Computed values

With DFT-r2SCAN, we obtain for neutral tantalum on the gold site (TaAu) in Ta₃Au (P4/mmm) (32-atom host supercell) a mean outward NN displacement Δr around the defect of -0.024 Å and a maximum host-atom displacement of 0.106 Å.
With DFT-r2SCAN, we obtain for neutral indium on the magnesium site (InMg) in MgHf₄In₅ (P4/mmm) (40-atom host supercell) a mean outward NN displacement Δr around the defect of 0.047 Å and a maximum host-atom displacement of 0.087 Å.
Calculations on neutral iron on the titanium site (FeTi) (site 1 of 2) in Ti₂Fe₂Rh₂GaAl (P4̄m2) (32-atom host supercell) with DFT-r2SCAN (remark: doubtful) yield a mean outward NN displacement Δr around the defect of -0.018 Å and a maximum host-atom displacement of 0.029 Å.
With DFT-r2SCAN, we obtain for neutral antimony on the gallium site (SbGa) (next to 2 As and 2 Sb) in Ga₄AsSb₃ (P4̄m2) (32-atom host supercell) a mean outward NN displacement Δr around the defect of 0.243 Å and a maximum host-atom displacement of 0.283 Å.